{"compound": "TiNbRu₄Rh₂Al₄", "space_group": "C2/m", "method": "DFT-PBEsol", "ΔHf [eV/atom]": -0.78}
{"compound": "K₂Ca₂BiAs", "space_group": "P4mm", "system": "ε_biax = +1.5% in the (001) plane", "method": "r2SCAN+D3(BJ)-ATM", "calculated band-gap energy [eV]": 1.52}
{"compound": "Cs2Bi2O5", "space_group": "P1", "method": "MACE-MPA-0+D3(BJ) (machine-learned potential)", "polycrystalline shear modulus in the Voigt-Reuss-Hill approximation [GPa]": 11.16, "E_VRH [GPa]": 28.93, "Voigt-Reuss-Hill Poisson ratio ν_VRH": 0.297, "polycrystalline longitudinal elastic wave velocity vl [km/s]": 2.487, "aggregate shear-wave velocity VS [km/s]": 1.337, "Debye temperature from elastic wave velocities [K]": 157.3}
{"compound": "TaSi₄C₄Sn", "space_group": "P3m1", "method": "DFT-r2SCAN", "D(E) averaged from about 0.2 eV below to about 0.2 eV above EF [states/eV per atom]": 0.356}
{"compound": "SbTeCl", "space_group": "C2/m", "system": "constrained to the SbSeCl lattice", "method": "HSE06+D3(BJ)", "remark": "doubtful: the gap is so narrow that the bands may be crossed or inverted", "calculated Eg^dir [eV]": 1.189}
{"compound": "ZrWVN₂", "space_group": "Cc", "method": "SG4", "calculated band-gap energy [eV]": 0.00}
{"compound": "In2Al2NAs3", "space_group": "Cm", "method": "PET-OMat-S+D3(BJ) (machine-learned potential)", "lowest optical-branch frequency at the BZ center (negative for an imaginary mode) [cm-1]": 43.15}
{"compound": "Tl₂Pb₂S₃", "space_group": "C2/m", "method": "DFT-r2SCAN", "V/N [Å³ per atom]": 29.0}
{"compound": "Sc₂HfTaO", "space_group": "P4/mmm", "method": "DFT-HSE06", "D(E) averaged from about 0.2 eV below to about 0.2 eV above EF [states/eV per atom]": 0.762}
{"compound": "alpha-CuInSe₂", "experimental value": "a = 5.785, c = 11.56 Å (chalcopyrite, 298 K), density = 5.77 g/cm³ (chalcopyrite)", "method": "DFT-r2SCAN", "a-axis length [Å]": 5.803, "c [Å]": 11.67, "density [g/cm^3]": 5.683, "mean NN distance [Å]": 2.472, "minimum first-shell coordination distance d_min of Cu [Å]": 2.422, "maximum first-shell Cu–neighbour separation r_max [Å]": 2.422}
{"compound": "TaW₂Mo₃", "space_group": "P4/mmm", "method": "PET-MAD-S 1.6 (machine-learned potential)", "polycrystalline shear modulus in the Voigt-Reuss-Hill approximation [GPa]": 99.32, "E_VRH [GPa]": 256.8, "elastic modulus C11 [GPa]": 352.5, "elastic modulus C12 [GPa]": 133.3, "elastic modulus C13 [GPa]": 136.4, "elastic modulus C33 [GPa]": 341.2}
{"compound": "ZrSi", "space_group": "Pm3̄m", "method": "RPA@r2SCAN", "relative energy vs. the Cmcm polymorph [meV/atom]": 623.9}